Calculated properties

crystal & symmetry & system & functional & remark & result \\
\hline
NiPtCo2 & I4/mmm, No. 139 & - & PET-OMat-S (machine-learned potential) & - & elastic modulus C44 118.6 GPa; ν (Hill average) 0.260; polycrystalline longitudinal sound velocity 4.794 km/s; transverse sound velocity v_t of the polycrystalline aggregate 2.728 km/s; Debye temperature from elastic wave velocities 392.6 K \\
SnTiS4 & Pnc2, No. 30 & Al-for-Sn substitution, substitution level 1/4 & DFT (PBEsol) & - & substitutional energy -1.20 eV \\
Sn2ZnHf6 & P-62m, No. 189 & (10-10) slab, 19.8 Å thick & r2SCAN meta-GGA & - & ⟨d_NN⟩ 2.830 Å; film thickness (nucleus to nucleus) 18.06 Å; shortest interatomic distance 2.651 Å \\
Ga12Ni3Fe & Amm2, No. 38 & - & DFT-LDA & doubtful: it includes the strain energy of another functional's geometry & enthalpy of mixing ΔH_mix from the P42/mnm end members NiGa3 and FeGa3 -7.764 meV per atom \\
ordered Sc0.2In0.4Ga0.4N & R3m, No. 160 & neutral O in an interstitial position, 30 atoms per supercell, pure elements as reference & DFT (PBEsol) & - & E_f 0.24 eV \\
SnCuCa & Pnma, No. 62 & In-for-Sn substitution, substitution level 1/8 & DFT-LDA & doubtful: it includes the strain energy of another functional's geometry & substitutional energy 0.52 eV \\
Cr4CoGaS8 & F-43m & - & r2SCAN+rVV10 & - & largest on-site spin moment 2.828 Bohr magnetons \\
Ti3Se & Cmcm, No. 63 & (010) slab, 9.4 Å thick & HSE06 hybrid DFT & - & calculated bandgap energy 0.00 eV \\
Ga2AgLiS4 & I-4, No. 82 & - & rSCAN & - & enthalpy of formation -0.93 eV per atom \\
CoRuVSi3 & R3m, No. 160 & - & HSE06 hybrid DFT & - & density of states within about 0.4 eV of the Fermi energy 0.391 states/eV per atom \\
C15 TaV2 & Fd-3m & - & RPA@r2SCAN & - & enthalpy of formation -0.10 eV per atom \\
ReZrSe4 & P-1, No. 2 & neutral Se interstitial, 36 atoms per supercell, pure elements as reference & HSE06+D3(BJ) & doubtful: it includes the strain energy of another functional's geometry & E_f 0.92 eV \\
SnWNbS6 & - & two-dimensional crystal & mBEEF & - & density of states within about 0.4 eV of the Fermi energy 0.280 states/eV per atom \\
AlGa5InSb7 & Cm, No. 8 & neutral Al interstitial, 42 atoms per supercell, pure elements as reference & DFT (PBEsol) & doubtful: it relaxed to a cell whose proportions differ from the given one's by over 8% & E_f 1.29 eV \\
SnPdNiHf & F-43m, No. 216 & - & HISS & - & volume 16.3 Å³/atom \\
ordered Ga0.2Al0.8P0.4Sb0.6 & Cm, No. 8 & (010) slab, 8.3 Å thick & HSE06 hybrid DFT & - & calculated bandgap energy 1.47 eV \\
Zn5CdO6 & Cm, No. 8 & - & DFT-LDA & - & electron effective mass 0.08 m₀ \\
Ta3Ti3GeSi2 & P-62m, No. 189 & - & LDA+SOC & - & density of states within about 0.4 eV of the Fermi energy 0.776 states/eV per atom \\
Al6RhGe2 & P-62m, No. 189 & (10-10) slab, 5.8 Å thick & HSE06 hybrid DFT & - & calculated bandgap energy 0.00 eV \\
Cu3Au13 & Amm2, No. 38 & neutral Au vacancy (site 6 of 7), Cu-rich limit, 32-atom supercell & DFT (PBEsol) & - & E_f 0.73 eV \\
InAgPd2Sc4 & R-3m, No. 166 & (10-10) slab, 5.5 Å thick & DFT (PBEsol) & - & E_surf 1.39 J/m² \\
Ag3Au13 & Amm2, No. 38 & neutral Ag-on-Au antisite defect (site 7 of 7), Au-rich limit, 32-atom supercell & r2SCAN+rVV10 & doubtful: it includes the strain energy of another functional's geometry & E_f 0.08 eV \\
ReMoAu10 & Imm2 & - & DFT (PBEsol) & - & volume 16.6 Å³/atom \\
Ga2InBNP3 & P1, No. 1 & - & DFT (PBEsol) & doubtful & relative permittivity ε_r (electronic contribution, averaged over directions) 12.72; n_avg (long-wavelength limit, mean over directions) 3.567 \\
ReW3Se4Te4 & Imm2, No. 44 & As-for-Se substitution (next to 3 W), with 25% arsenic & rVV10 & - & density of states within about 0.4 eV of the Fermi energy 0.426 states/eV per atom \\
Al5Co4Ru & P4/mmm, No. 123 & (101) slab, 11.2 Å thick & r2SCAN+rVV10 & - & magnetization M 0.26 μ_B/atom \\
TiPt6Sn & P4/mmm & In substituting for Sn, 1 in 4 & DFT (PBEsol) & - & substitutional energy -0.30 eV \\
InIr4Se8 & F-43m, No. 216 & - & DFT (PBEsol) & without LO-TO splitting & top zone-centre optical mode 244 1/cm \\
Sn4TeSe3 & Pm-3m & - & r2SCAN meta-GGA & - & mass density 6.118 g/cc; ⟨d_NN⟩ 3.054 Å; unit cell dimension a 6.107 Å; average bond length from Te to its 6 closest atoms 3.054 Å; average bond length from Se to its 6 closest atoms 3.054 Å \\
ordered Hf0.25Zr0.25Ti0.5NiSi & Cm, No. 8 & - & optPBE-vdW & - & enthalpy of formation -0.31 eV per atom \\
Ni2MgO4 & Cmcm, No. 63 & Ge-for-Ni substitution, substitution level 1/12 & HSE06 hybrid DFT & doubtful: it includes the strain energy of another functional's geometry & substitutional energy -3.29 eV \\
TlI3 & Pnma & (001) surface, 4.8 Å film & HSE06 hybrid DFT & - & CBM depth below vacuum 3.86 eV \\